Si3H (P-3m1)
functional: rev-vdW-DF2
hole mass (harmonic mean over directions): 0.307 m_e

InGa2Al2As5 (Cm)
functional: DFT-LDA
hole mass (harmonic mean over directions): 0.127 m_e

WMo2S3Se3 (Cm)
functional: DFT-LDA
hole mass (harmonic mean over directions): 0.742 m_e

ZrNBr (Pmmn), sheet, 2 layers
functional: PBE+D3(BJ)
hole mass (harmonic mean over directions): 0.498 m_e

SnSiGe2O8 (P-1)
functional: TASK
hole mass (harmonic mean over directions): 1.413 m_e

K4Ag2NbVS8 (F222)
functional: MS2
hole mass (harmonic mean over directions): 1.522 m_e

SnZnSe2 (R3m), sheet, 1 layer
functional: DFT-LDA
hole mass (harmonic mean over directions): 0.218 m_e

Ba2ZrPbO6 (Fm-3m)
functional: TASK
remark: doubtful
hole mass (harmonic mean over directions): 1.327 m_e

HgZnS2 (P3m1)
functional: DFT (PBE)
hole mass (harmonic mean over directions): 0.205 m_e

AlInGa2O6 (Cm)
functional: r²SCAN+D3(BJ)
remark: doubtful
hole mass (harmonic mean over directions): 0.891 m_e

Sn2Si3GeN8 (Pm)
functional: DFT (PBEsol)
remark: doubtful
hole mass (harmonic mean over directions): 5.428 m_e

WMoSe4 (Cc), two-dimensional structure, N = 2 layers
functional: PBE+D3(BJ)
hole mass (harmonic mean over directions): 1.230 m_e

NaLi3I4 (Pm-3m)
functional: r2SCAN meta-GGA
remark: doubtful
hole mass (harmonic mean over directions): 0.753 m_e

Y3InGa3AlN8 (C222)
functional: DFT (PBEsol)
hole mass (harmonic mean over directions): 0.467 m_e

Sn2SiGeO8 (Immm)
functional: revPBE
hole mass (harmonic mean over directions): 1.411 m_e

Ge2PBr (Pmn21)
functional: rSCAN
hole mass (harmonic mean over directions): 0.429 m_e

Na3Ba3BiP2 (P-6)
functional: PBE+D3(BJ)
hole mass (harmonic mean over directions): 0.218 m_e

BaSrZrTiO6 (I-4)
functional: r2SCAN meta-GGA
remark: doubtful
hole mass (harmonic mean over directions): 1.401 m_e

MgZn4SeTe4 (Imm2)
functional: DFT (PBE)
hole mass (harmonic mean over directions): 0.231 m_e
shear modulus (Hill average): 19.88 GPa
Young's modulus (Hill average): 51.70 GPa

NaLi3Ga4S8 (P-4)
functional: DFT-LDA
hole mass (harmonic mean over directions): 0.579 m_e

Sn3SSe5 (R3), two-dimensional structure, N = 2 layers
functional: DFT-LDA
hole mass (harmonic mean over directions): 0.354 m_e

Sn2Si3Ge5C10 (C2)
functional: GFN1-xTB (tight binding)
remark: doubtful
hole mass (harmonic mean over directions): 0.863 m_e

CsRbPdBiAs (Amm2)
functional: DFT (PBE)
remark: doubtful
hole mass (harmonic mean over directions): 1.033 m_e

In3Al3AsP5 (Cm)
functional: PBEsol+D3(BJ)
hole mass (harmonic mean over directions): 0.278 m_e